Computed values

* MgIr2O6 in P42/mnm, (001) surface, 18.5 Å film: vdW-DF3-opt1 work function φ 5.94 eV
* GaCu₂Zr in Fm3̄m, cubic, (110)-oriented surface, t_film = 4.3 Å: DFT-r2SCAN work function φ 4.23 eV
* Ti₅Zr in P6̄2m, hexagonal, (101̄0)-oriented surface, t_film = 8.9 Å: BEEF-vdW work function φ 3.41 eV
* PtRhMo in I4mm, tetragonal, (110)-oriented surface, t_film = 3.9 Å: DFT-r2SCAN work function φ 4.89 eV
* Cu₂MoTi₃ in P4/mmm, tetragonal, (110)-oriented surface, t_film = 8.9 Å: DFT-r2SCAN work function φ 4.41 eV
* Co₂Mo in P6₃/mmc, hexagonal, (101̄0)-oriented surface, t_film = 8.0 Å: DFT-r2SCAN (remark: doubtful) work function φ 4.60 eV
* Ca2CuO2Cl2 in I4/mmm, (100) surface, 9.6 Å film: r2SCAN+D3(BJ) (remark: doubtful) work function φ 4.53 eV
* SnIrHf in F4̄3m, cubic, (110)-oriented surface, t_film = 8.9 Å: DFT-r2SCAN work function φ 4.09 eV
* Mo₂W₂V₇ in C2/m, monoclinic, (100)-oriented surface, t_film = 5.4 Å: HSE03 work function φ 3.47 eV
* In₄ZrSc₅ in P4/mmm, tetragonal, (101)-oriented surface, t_film = 9.7 Å: MS1 work function φ 3.49 eV
* Ga₂Ir₃Fe in P4/mmm, tetragonal, (101)-oriented surface, t_film = 11.4 Å: optB88-vdW work function φ 4.51 eV
* Rh₃Sc in Pm3̄m, cubic, (111)-oriented surface, t_film = 4.5 Å: DFT-HSE06 work function φ 4.44 eV
* Zn₃TiSc₂ in P4/mmm, tetragonal, (101)-oriented surface, t_film = 12.3 Å: SOGGA work function φ 3.62 eV
* Cu₂AgPt in P4/mmm, tetragonal, (110)-oriented surface, t_film = 5.9 Å: DFT-r2SCAN work function φ 4.88 eV
* CaCl2-type PtO₂, (110)-oriented surface, t_film = 9.5 Å: DFT-PBEsol work function φ 6.78 eV
* Al₅Cu₃ in C2/m, monoclinic, (100)-oriented surface, t_film = 13.9 Å: DFT-r2SCAN work function φ 4.52 eV